Simulation summary

Crystal	Symmetry	Theory	Bulk modulus [GPa]
Ba₂SiSb₄	I4̄2d, No. 122	r²SCAN	34
GaSCl	P2₁3, No. 198	r²SCAN	8
W₂TaC₂	R3̄m, No. 166	r²SCAN	337
ThNi₂Se₄	I4₁/a, No. 88	r²SCAN	86